crystal & symmetry & theory & ΔH$_{mix}$ from the P63/mmc end members Si and Ge [meV/atom] \\
\hline
ordered Si$_{0.875}$Ge$_{0.125}$ & Cm & DFT-PBEsol & 4.265 \\